DFT results

At the r²SCAN level, Ru2Rh (space group Cmcm) shows a r2SCAN full-QHA average linear CTE at room temperature of 7.0 ×10⁻⁶ K⁻¹ and a percentage of the positive CTE contribution offset by negative-Grüneisen modes at room temperature (r2SCAN) of 0.00 %.

According to r²SCAN, Ca8Y7Bi8GaSe32 (space group Cm) has a r2SCAN full-QHA average linear CTE at room temperature of 12.9 ×10⁻⁶ K⁻¹ and a percentage of the positive CTE contribution offset by negative-Grüneisen modes at room temperature (r2SCAN) of 0.00 %.